{"compound": "bare Pd(111)", "system": "ordered monolayer of the thiol C8H18S (R-SH → RS* + ½ H2, R = octyl), 5.09 molecules per nm², 1 per cell", "method": "rev-vdW-DF2", "remark": "not checked against measurements; r2SCAN+rVV10's magnetism here may be an artefact", "reaction energy per molecule (from the uncoated surface and the gas, negative if favourable) [eV]": -2.03, "reaction energy per area (from the uncoated surface and the gas, negative if favourable) [eV/nm²]": -10.3, "work function of the uncoated surface [eV]": 5.57}